Calculated properties

a-InGaZnO4 (cooling rate 270 K/ps), Ga atom (neighbours O at 1.86, 1.91, 1.96 and 2.01 Å; H at 1.71 Å; nearest metal Ga at 3.01 Å; 1.71 Å from the defect) at an O vacancy holding one H (charge +1; as H on metal; the missing O was bonded to 2 In and 2 Ga; nearest metals Ga at 1.8 Å, In at 2.1 Å, Ga at 2.3 Å, In at 2.5 Å and In at 3.6 Å)
functional: r²SCAN ΔSCF
remark: not checked against measurements; a learned potential made the glass; without the cell's charged background, about 0.2 eV higher per unit of positive charge
Ga 2p binding energy relative to the average for gallium in the defect-free film: 0.34 eV

wurtzite gallium(III) nitride, complex formed by F on the N site and As on the N site (FN–AsN), charge 0, atom: Ga with 2 N at 1.98 to 1.99 Å, 1 As at 2.33 Å, 1 Ga at 2.48 Å and 1 F at 2.57 Å, 2.3 Å from the defect
functional: r²SCAN ΔSCF
remark: such values missed their lab check, which had only other elements
Ga 2p core-level binding energy shift from the defect-free crystal: -0.65 eV
initial-state contribution to the Ga 2p core-level shift relative to the perfect crystal: -0.14 eV
ΔE_B(Ga 2p) due to final-state effects (vs. the pristine host): -0.51 eV

ZB gallium(III) arsenide, Ga self-interstitial (Ga_i), charge +1, atom: Ga with 4 Ga at 2.64 Å and 6 As at 2.88 Å, part of the defect
functional: HSE06 ΔSCF on r²SCAN geometries
remark: such values missed their lab check, which had only other elements; one k-point can split like atoms by about 0.3 eV
Ga 2p core-level binding energy shift from the defect-free crystal: 0.10 eV

amorphous In-Ga-O with In:Ga = 3:1, nearest metal to an H on metal at an O vacancy holding two H (charge 0)
functional: HSE06 ΔSCF on r²SCAN geometries
remark: not checked against measurements; a learned potential made the glass
Ga 2p BE shift vs. the defect-free film's Ga mean (average of 6 Ga sites): -0.17 eV
lower end of the range of Ga 2p binding-energy shifts ΔE_b at 6 Ga sites (zero at the Ga mean of the film without defects): -0.78 eV
shift in Ga 2p core-electron binding energy (ΔCEBE) from the Ga average of the film without defects, maximum of 6 gallium sites: 0.15 eV
dispersion (1 s.d.) of gallium 2p core-level shifts among the 6 such sites occupied by gallium: 0.33 eV

amorphous-phase Ga2O3, Ga atom (with a share of the trapped electrons; neighbours O at 1.85, 1.93, 2.04 and 2.12 Å; nearest metal Ga at 2.48 Å; 2.69 Å from the defect) at interstitial H (charge -1; as a hydroxyl; nearest metals Ga at 2.4 Å, Ga at 2.7 Å, Ga at 3.6 Å, Ga at 3.7 Å and Ga at 3.7 Å)
functional: LAK ΔSCF on r²SCAN geometries
remark: not checked against measurements; a learned potential made the glass; metals trap two of the electrons, and in HSE06 such forms are almost never as stable as charge +1; without the cell's charged background, about 0.2 eV higher per unit of positive charge
Ga 2p binding energy relative to the average for gallium in the defect-free film: -0.61 eV

amorphous InGaZnO_x (In/Ga/Zn molar ratio 1/3/2), Ga atom (neighbours O at 1.81, 1.84, 1.85 and 1.87 Å; nearest metal Zn at 2.99 Å), quenched sample no. 4, free of defects
functional: LAK ΔSCF on r²SCAN geometries
remark: not checked against measurements; a learned potential made the glass
Ga 2p binding energy relative to the average for gallium in the defect-free film: -0.56 eV

amorphous InGaZnO_x (In/Ga/Zn molar ratio 2/1/1), Ga atom (with a share of the trapped electrons; neighbours O at 1.85, 1.85 and 1.97 Å; nearest metal In at 2.77 Å; 5.24 Å from the defect) at interstitial H (charge -1; as a hydroxyl; nearest metals Ga at 2.4 Å, Zn at 2.6 Å, Ga at 2.6 Å, Ga at 2.6 Å and In at 2.9 Å)
functional: r²SCAN ΔSCF
remark: not checked against measurements; a learned potential made the glass; the structure isn't a minimum in HSE06; metals trap two of the electrons, and in HSE06 such forms are almost never as stable as charge +1; includes a lasting rearrangement of the glass; without the cell's charged background, about 0.2 eV higher per unit of positive charge
Ga 2p binding energy relative to the average for gallium in the defect-free film: -0.15 eV

atomistic model 2 of the all-amorphous SiO2-on-InGaZnO4 stack, Ga atom (bonded to 3 O at 1.80 to 1.83 Å and 1 F at 1.86 Å; bonded to the added F; 3.6 Å into the amorphous InGaZnO4 from the interface) at an O vacancy with added 2 F (charge 0; 2.9 Å into the amorphous InGaZnO4 from the interface) in a stack
functional: r²SCAN ΔSCF on HSE06 geometries
remark: atoms' shifts narrowly missed their lab check; one small model of the interface; includes a wider rearrangement of the stack
ΔBE (Ga 2p, same atom, with defect minus without): 0.45 eV